According to DFT (r2SCAN), a Si atom occupying a B lattice site adjacent to a Mg atom occupying a B lattice site in h-boron nitride (experimental lattice constants, q = 0) (remark: such values missed their lab check, which had only other elements) has a B 1s binding energy shift relative to defect-free bulk in the initial-state approximation (single atom 3.7 Å from the defect centre) of 0.16 eV, a B 1s binding energy shift relative to defect-free bulk in the initial-state approximation (single atom 3.9 Å from the defect centre) of -1.00 eV and a B 1s binding energy shift relative to defect-free bulk in the initial-state approximation (single atom 4.1 Å from the defect centre) of 0.99 eV.